When Mg<sub>2</sub>Pb<sub>3</sub>SnS<sub>6</sub> in P3m1, trigonal is calculated with DFT-PBEsol, the formation energy per atom is -0.79 eV/atom.